Simulation summary

At the scalar-relativistic ωB97M-V level, a pair of neutral Ne and Ga atoms in vacuum (lowest state found, referenced to the free atoms) (remark: not checked against measurements) shows an interaction energy (0.15 Å apart) of 10391.9 eV, an interaction energy (0.2 Å apart) of 5948.1 eV, an interaction energy (0.25 Å apart) of 3800.2 eV, an interaction energy (0.3 Å apart) of 2512.3 eV, an interaction energy (0.35 Å apart) of 1693.6 eV and an interaction energy (0.4 Å apart) of 1177.4 eV.
At the r2SCAN+rVV10//rev-vdW-DF2 level, the step in which adsorbed MoF5 and adsorbed Zn react to give adsorbed MoF4 and adsorbed ZnF on Mo(110) (remark: this method puts whole depositions too far uphill) shows a reaction energy (each species adsorbed separately) of -0.22 eV.
According to RPBE//rev-vdW-DF2, the Mo2N(001) slab (β phase, Mo/N termination) with NH3 adsorbed (remark: the same calculation in rev-vdW-DF2 missed its lab check on binding energies; the program warned about an electronic state) has a harmonic free energy of adsorption at 10 Pa (200 °C) of 0.40 eV, a harmonic free energy of adsorption at 10 Pa (300 °C) of 0.61 eV and a harmonic free energy of adsorption at 10 Pa (400 °C) of 0.83 eV.
According to RPBE on r2SCAN geometries, Ta_Cu at the (111) intrinsic stacking fault in Cu (No. 225) (remark: not checked against measurements) has a segregation energy (on the site nearest the fault plane, negative if bound) of 0.020 eV and a segregation energy (on the lowest site near the fault, negative if bound) of -0.015 eV.
At the r2SCAN level, an O atom (bonded to 4 Ga; 2.89 Å from the defect) at an O vacancy holding two H (charge 0; as two H on metals; the missing O was bonded to 3 Ga; nearest metals Ga at 1.6 Å, Ga at 1.8 Å, Ga at 2.7 Å, Ga at 2.8 Å and Ga at 3.4 Å) in amorphous Ga2O3 (remark: such values missed their lab check; a learned potential made the glass) shows a quadrupole coupling C_Q of ¹⁷O of -1.62 MHz and a field-gradient asymmetry η of 0.41.
According to transition-state theory on optB88-vdW//r2SCAN+rVV10, the reaction [C4H8O]* + Ru(tmm)(CO)3 → [C4H8O]Ru(tmm)(CO)2* + CO (Ru(tmm)(CO)3 = tricarbonyl(trimethylenemethane)ruthenium) at a full inhibitor layer of butanal (bound by butanal → C4H8O*; 0.9 per nm²) on amorphous Si3N4 with 4.3 NH2 and 4.3 NH per nm² (1.16 nm² cell, gas at 10 Pa) (remark: not checked against measurements; a spectator ligand has slipped on or left its metal; its edge-sharing tetrahedra may be unusually reactive; one patch of a glass that a learned potential made; the slab has a lower form; with estimated vibrations) has a log10 of the rate constant of the reaction from the adsorbed state in s⁻¹ (250 °C) of -13.8.
According to HISS, the N-for-O substitution in amorphous In-Zn oxide with 1 In to every 1 Zn (original local environment of the O site: 2 Zn at 1.95 and 2.08 Å, 2 In at 2.07 and 2.14 Å) (remark: a learned potential made the glass; not checked against measurements, and a related check on crystals missed; one site in one model) has a reaction energy of filling the O vacancy (negative if favourable) (from ½N2, charge 0 when empty and -1 when filled, Fermi level at the conduction band minimum) of 0.09 eV and a reaction energy of filling the O vacancy (negative if favourable) (from ½N2, charge +2 when empty and -1 when filled, Fermi level at the conduction band minimum) of -0.78 eV.
At the HISS level, an O dangling bond with two Al back bonds close to the interface of amorphous Al2O3 on monolayer WSe2 (1.5 Å into the amorphous Al2O3 from interface 1, Fermi level at the VBM of monolayer WSe2, against H2 molecules) (remark: one site in one model; not checked against measurements) shows a formation energy from the H-passivated site (charge -1) of 1.47 eV.
According to r2SCAN+rVV10, a gain peak (mostly the wag of CH2 bonded to C and Si) in the infrared difference spectrum (after less before, reacting groups only, field normal to the surface, 20 cm-1 line width) of the step O-H* + Si(nPr)Cl3 → O-Si(nPr)Cl2* + HCl on OH-terminated α-cristobalite SiO2(101) with 4.9 single Si-OH groups per nm² (cell area 1.6 nm²) (remark: such values missed their lab check in r2SCAN+rVV10; the product may have lower forms) has a harmonic wavenumber of 1224 cm-1.
At the DD-r2SCAN level, N_O in sapphire (Al2O3) (ground-state configuration in each charge state) (remark: the spin is unsure; not checked against measurements) shows a relaxation volume (charge +1, Fermi level at the valence band top) of 3.6 Å³, a relaxation volume (charge +1, Fermi level at the conduction band bottom) of 11.6 Å³, a slope of the formation energy with tensile biaxial strain in the (001) plane (charge +1, Fermi level at the valence band top) of -75 meV/%, a slope of the formation energy with tensile strain under uniaxial stress along [100] (charge +1, Fermi level at the valence band top, minimum over orientations) of -51 meV/% and a slope of the formation energy with tensile strain under uniaxial stress along [100] (charge +1, Fermi level at the valence band top, maximum over orientations) of -6 meV/%.
According to HSE06, one N atom replacing one O atom in a-InGaZnO4 (average of 4 substituted O sites with 3 In and 1 Zn neighbors) (remark: a learned potential made the glass; not checked against measurements, and a related check on crystals missed; a single hole may be bound too weakly) has a transition level below conduction band (+1/0) of 1.59 eV, a transition level below conduction band (0/-1) of 1.11 eV, a transition level above valence band (+1/0) of 0.92 eV and a transition level above valence band (0/-1) of 1.41 eV.
According to optB88-vdW//r2SCAN+rVV10, the reaction [C6H6N]* + Hf(MeCp)2Me2 → Me* + [C6H6N]Hf(MeCp)2Me (Hf(MeCp)2Me2 = dimethylbis(methylcyclopentadienyl)hafnium) at a full inhibitor layer of aniline (bound by aniline + OH* → C6H6N* + H2O; 4.2 per nm²) on non-crystalline HfO2 with 6.7 surface OH groups per square nanometer (1.19 nm² supercell) (remark: not checked against measurements; a higher saddle may lie on the way; crowded by its periodic images; from a constrained structure, not a true saddle; one patch of a glass that a learned potential made) has an activation barrier (from the adsorbed state) of 2.28 eV.